{"formula": "silver zinc indium sulfide (AgZn₂InS₄)", "sg": "#31", "case": "wavelength: 405, thickness: 500, diameter: 20, bias: 1.2, gap: HSE06, bands: semilocal", "xc": "a photodiode's simulation (drift-diffusion, with HSE06's gap and AMSET on r2SCAN's bands)", "quantum efficiency at 405 nm [%]": 96, "saturation current density [A/cm²]": 6331.1}